Relaxed structures from a DFT study of Al(CH3)2 adsorbed on Al/Ru-terminated RuAl(110)

They can include metastable forms and reference structures, such as a clean host or a free molecule. Learned potentials proposed many of the starting structures, and made any amorphous part.

A slab (Al33C2H6Ru32), relaxed in rev-vdW-DF2 with the first 32 atoms held:
73
Lattice="10.3674 0 0 -3.4558 9.7744 0 0 0 25" pbc="T T F"
Ru 0.864 1.222 6
Al 3.456 1.222 6
Ru 6.048 1.222 6
Al 8.639 1.222 6
Al 0 3.665 6
Ru 2.592 3.665 6
Al 5.184 3.665 6
Ru 7.776 3.665 6
Ru -0.864 6.109 6
Al 1.728 6.109 6
Ru 4.32 6.109 6
Al 6.912 6.109 6
Al -1.728 8.553 6
Ru 0.864 8.553 6
Al 3.456 8.553 6
Ru 6.048 8.553 6
Al 0 0 8.116
Ru 2.592 0 8.116
Al 5.184 0 8.116
Ru 7.776 0 8.116
Ru -0.864 2.444 8.116
Al 1.728 2.444 8.116
Ru 4.32 2.444 8.116
Al 6.912 2.444 8.116
Al -1.728 4.887 8.116
Ru 0.864 4.887 8.116
Al 3.456 4.887 8.116
Ru 6.048 4.887 8.116
Ru -2.592 7.331 8.116
Al 0 7.331 8.116
Ru 2.592 7.331 8.116
Al 5.184 7.331 8.116
Ru 0.858 1.229 10.219
Al 3.456 1.223 10.245
Ru 6.031 1.224 10.213
Al 8.635 1.218 10.213
Al -0.003 3.674 10.201
Ru 2.599 3.651 10.213
Al 5.187 3.67 10.243
Ru 7.774 3.673 10.203
Ru -0.869 6.112 10.214
Al 1.725 6.104 10.213
Ru 4.327 6.111 10.203
Al 6.906 6.102 10.226
Al -1.733 8.546 10.177
Ru 6.052 8.55 10.214
Ru 0.872 8.551 10.219
Al 3.465 8.553 10.201
Al 5.169 0.035 12.323
Al 1.765 2.443 12.322
Al 6.978 2.401 12.286
Ru -0.842 2.47 12.289
Ru 0.83 4.872 12.297
Al 3.392 4.936 12.286
Ru -2.566 7.369 12.287
Ru 2.608 7.361 12.289
Ru -0.895 9.733 12.328
Ru 4.315 9.738 12.297
Al 10.345 0.018 12.359
Ru 6.017 4.844 12.393
Al 8.592 4.905 12.352
Al 0.023 7.317 12.358
Al 5.215 7.292 12.353
Ru 4.387 2.54 12.512
H 5.845 4.599 14.245
Al 3.397 1.144 14.294
C 5.158 3.637 14.264
H 5.778 2.977 14.888
H 4.33 4.008 14.885
C 3.356 1.1 16.254
H 2.747 0.26 16.621
H 4.374 0.99 16.662
H 2.931 2.033 16.656

A slab (Al33C2H6Ru32), relaxed in rev-vdW-DF2 with the first 32 atoms held:
73
Lattice="10.3674 0 0 -3.4558 9.7744 0 0 0 25" pbc="T T F"
Ru 0.864 1.222 6
Al 3.456 1.222 6
Ru 6.048 1.222 6
Al 8.639 1.222 6
Al 0 3.665 6
Ru 2.592 3.665 6
Al 5.184 3.665 6
Ru 7.776 3.665 6
Ru -0.864 6.109 6
Al 1.728 6.109 6
Ru 4.32 6.109 6
Al 6.912 6.109 6
Al -1.728 8.553 6
Ru 0.864 8.553 6
Al 3.456 8.553 6
Ru 6.048 8.553 6
Al 0 0 8.116
Ru 2.592 0 8.116
Al 5.184 0 8.116
Ru 7.776 0 8.116
Ru -0.864 2.444 8.116
Al 1.728 2.444 8.116
Ru 4.32 2.444 8.116
Al 6.912 2.444 8.116
Al -1.728 4.887 8.116
Ru 0.864 4.887 8.116
Al 3.456 4.887 8.116
Ru 6.048 4.887 8.116
Ru -2.592 7.331 8.116
Al 0 7.331 8.116
Ru 2.592 7.331 8.116
Al 5.184 7.331 8.116
Ru 0.868 1.219 10.214
Al 3.461 1.229 10.227
Ru 6.04 1.22 10.203
Al 8.641 1.227 10.213
Al 0.003 3.657 10.201
Ru 2.593 3.657 10.203
Al 5.181 3.661 10.242
Ru 7.769 3.68 10.213
Ru -0.859 6.102 10.219
Al 1.732 6.112 10.213
Ru 4.336 6.107 10.213
Al 6.911 6.108 10.246
Al -1.723 8.559 10.177
Ru 0.86 8.555 10.214
Al 3.447 8.552 10.201
Ru 6.04 8.555 10.219
Al 6.976 2.394 12.286
Ru -0.83 2.459 12.297
Ru 0.841 4.861 12.289
Al 3.389 4.931 12.286
Al 8.602 4.888 12.322
Al 5.198 7.295 12.322
Ru -2.561 7.373 12.328
Ru 2.595 7.368 12.297
Ru -0.89 9.736 12.288
Ru 4.304 9.744 12.289
Al 5.152 0.039 12.352
Al 10.344 0.014 12.359
Al 1.776 2.426 12.352
Ru 4.351 2.487 12.39
Al 0.022 7.313 12.359
Ru 5.98 4.79 12.513
H 4.527 2.734 14.245
C 5.207 3.698 14.268
Al 6.968 6.187 14.294
H 6.036 3.33 14.891
H 4.584 4.356 14.891
C 7.002 6.235 16.254
H 7.611 7.073 16.62
H 7.422 5.302 16.66
H 5.984 6.349 16.659

A slab (Al33C2H6Ru32), relaxed in rev-vdW-DF2 with the first 32 atoms held:
73
Lattice="10.3674 0 0 -3.4558 9.7744 0 0 0 25" pbc="T T F"
Ru 0.864 1.222 6
Al 3.456 1.222 6
Ru 6.048 1.222 6
Al 8.639 1.222 6
Al 0 3.665 6
Ru 2.592 3.665 6
Al 5.184 3.665 6
Ru 7.776 3.665 6
Ru -0.864 6.109 6
Al 1.728 6.109 6
Ru 4.32 6.109 6
Al 6.912 6.109 6
Al -1.728 8.553 6
Ru 0.864 8.553 6
Al 3.456 8.553 6
Ru 6.048 8.553 6
Al 0 0 8.116
Ru 2.592 0 8.116
Al 5.184 0 8.116
Ru 7.776 0 8.116
Ru -0.864 2.444 8.116
Al 1.728 2.444 8.116
Ru 4.32 2.444 8.116
Al 6.912 2.444 8.116
Al -1.728 4.887 8.116
Ru 0.864 4.887 8.116
Al 3.456 4.887 8.116
Ru 6.048 4.887 8.116
Ru -2.592 7.331 8.116
Al 0 7.331 8.116
Ru 2.592 7.331 8.116
Al 5.184 7.331 8.116
Ru 0.859 1.225 10.214
Al 3.446 1.222 10.201
Ru 6.039 1.225 10.219
Al 8.643 1.229 10.177
Al 0.004 3.673 10.227
Ru 2.583 3.665 10.203
Al 5.184 3.671 10.213
Ru 7.779 3.663 10.214
Ru -0.863 6.102 10.203
Al 1.724 6.106 10.242
Ru 4.312 6.125 10.213
Al 6.913 6.101 10.201
Ru 6.052 8.546 10.219
Al -1.725 8.556 10.213
Ru 0.879 8.552 10.213
Al 3.454 8.552 10.246
Ru 2.595 0.038 12.297
Ru 7.806 0.045 12.329
Ru 4.301 2.414 12.289
Ru 9.474 2.404 12.288
Al 3.519 4.839 12.287
Ru 6.081 4.904 12.297
Al 5.144 7.334 12.322
Ru 7.752 7.304 12.288
Al -0.069 7.376 12.287
Al 1.742 9.74 12.322
Al 1.693 2.484 12.352
Al 6.885 2.46 12.359
Al -1.681 4.869 12.352
Ru 0.894 4.932 12.39
Al -3.434 9.756 12.359
Ru 2.522 7.235 12.513
H 1.066 5.175 14.243
C 1.748 6.139 14.266
Al 3.51 8.634 14.294
H 2.575 5.771 14.89
H 1.123 6.797 14.889
C 3.539 8.685 16.253
H 4.144 9.527 16.622
H 3.963 7.754 16.662
H 2.519 8.795 16.655

A slab (Al33C2H6Ru32), relaxed in rev-vdW-DF2 with the first 32 atoms held:
73
Lattice="10.3674 0 0 -3.4558 9.7744 0 0 0 25" pbc="T T F"
Ru 0.864 1.222 6
Al 3.456 1.222 6
Ru 6.048 1.222 6
Al 8.639 1.222 6
Al 0 3.665 6
Ru 2.592 3.665 6
Al 5.184 3.665 6
Ru 7.776 3.665 6
Ru -0.864 6.109 6
Al 1.728 6.109 6
Ru 4.32 6.109 6
Al 6.912 6.109 6
Al -1.728 8.553 6
Ru 0.864 8.553 6
Al 3.456 8.553 6
Ru 6.048 8.553 6
Al 0 0 8.116
Ru 2.592 0 8.116
Al 5.184 0 8.116
Ru 7.776 0 8.116
Ru -0.864 2.444 8.116
Al 1.728 2.444 8.116
Ru 4.32 2.444 8.116
Al 6.912 2.444 8.116
Al -1.728 4.887 8.116
Ru 0.864 4.887 8.116
Al 3.456 4.887 8.116
Ru 6.048 4.887 8.116
Ru -2.592 7.331 8.116
Al 0 7.331 8.116
Ru 2.592 7.331 8.116
Al 5.184 7.331 8.116
Ru 0.859 1.229 10.207
Al 3.446 1.208 10.178
Ru 6.045 1.22 10.213
Al 8.639 1.217 10.204
Al -0.003 3.674 10.217
Ru 2.591 3.662 10.213
Ru 7.767 3.667 10.216
Ru -0.871 6.121 10.206
Al 1.724 6.107 10.205
Ru 4.324 6.101 10.216
Al 6.901 6.094 10.228
Al -1.719 8.566 10.22
Ru 0.872 8.55 10.207
Al 3.465 8.553 10.217
Ru 6.061 8.55 10.206
Al 5.191 3.675 10.262
Ru 7.804 0.018 12.305
Ru 2.629 0.053 12.306
Ru 4.273 2.377 12.324
Ru 9.492 2.42 12.294
Al 1.687 2.473 12.346
Al 6.89 2.457 12.306
Al -1.695 4.868 12.313
Ru 0.871 4.92 12.305
Al 3.475 4.871 12.306
Ru -2.585 7.341 12.281
Ru 2.574 7.312 12.294
Al -0.017 7.361 12.342
Al 5.155 7.355 12.313
Al 1.769 9.746 12.347
Al -3.421 9.768 12.342
Ru 6.092 4.95 12.5
Al 5.145 3.613 14.305
H 7.056 6.306 14.583
C 6.422 5.415 14.734
H 7.039 4.742 15.355
H 5.581 5.778 15.353
H 4.089 2.146 16.124
C 4.737 3.033 16.135
H 5.66 2.779 16.68
H 4.223 3.83 16.696

A slab (Al33C2H6Ru32), relaxed in rev-vdW-DF2 with the first 32 atoms held:
73
Lattice="10.3674 0 0 -3.4558 9.7744 0 0 0 25" pbc="T T F"
Ru 0.864 1.222 6
Al 3.456 1.222 6
Ru 6.048 1.222 6
Al 8.639 1.222 6
Al 0 3.665 6
Ru 2.592 3.665 6
Al 5.184 3.665 6
Ru 7.776 3.665 6
Ru -0.864 6.109 6
Al 1.728 6.109 6
Ru 4.32 6.109 6
Al 6.912 6.109 6
Al -1.728 8.553 6
Ru 0.864 8.553 6
Al 3.456 8.553 6
Ru 6.048 8.553 6
Al 0 0 8.116
Ru 2.592 0 8.116
Al 5.184 0 8.116
Ru 7.776 0 8.116
Ru -0.864 2.444 8.116
Al 1.728 2.444 8.116
Ru 4.32 2.444 8.116
Al 6.912 2.444 8.116
Al -1.728 4.887 8.116
Ru 0.864 4.887 8.116
Al 3.456 4.887 8.116
Ru 6.048 4.887 8.116
Ru -2.592 7.331 8.116
Al 0 7.331 8.116
Ru 2.592 7.331 8.116
Al 5.184 7.331 8.116
Ru 0.863 1.223 10.209
Al 3.456 1.222 10.221
Ru 6.049 1.221 10.209
Al 8.64 1.222 10.22
Al 0.004 3.663 10.204
Ru 2.591 3.667 10.21
Al 5.178 3.657 10.189
Ru 7.78 3.664 10.215
Ru -0.86 6.106 10.214
Al 1.728 6.109 10.22
Ru 4.316 6.112 10.214
Al 6.911 6.109 10.237
Al -1.722 8.562 10.188
Ru 0.865 8.552 10.209
Al 3.452 8.556 10.204
Ru 6.043 8.555 10.215
Al 5.156 0.02 12.338
Al 10.342 0.029 12.345
Al 1.755 2.424 12.338
Al 6.937 2.416 12.345
Ru -0.85 2.471 12.302
Ru 4.344 2.478 12.307
Ru 6.008 4.836 12.333
Ru 0.844 4.865 12.302
Al 3.42 4.903 12.348
Al 8.604 4.913 12.322
Al 0.038 7.316 12.347
Al 5.221 7.306 12.32
Ru -2.551 7.384 12.328
Ru 2.613 7.354 12.302
Ru -0.888 9.741 12.306
Ru 4.305 9.748 12.302
Al 6.914 6.111 14.443
H -1.368 4.542 15.031
H 4.824 7.668 15.011
C 8.226 5.112 15.571
C 5.625 7.148 15.561
H 6.184 7.906 16.136
H 7.673 4.402 16.211
H -1.628 5.831 16.233
H 5.15 6.46 16.282
